Crystal  Functional  C-H distance in the transition state (breaking bond) [Å]  Magnitude of the transition state's imaginary frequency (rigid slab) [cm-1]  Net Bader charge on the adsorbate in the transition state [e]  Zero-point correction to the forward barrier [eV]
the reaction CHCHCHC* → CCHCHC* + H* on Ru(10-11)  rev-vdW-DF2  1.65  819  -1.07  -0.13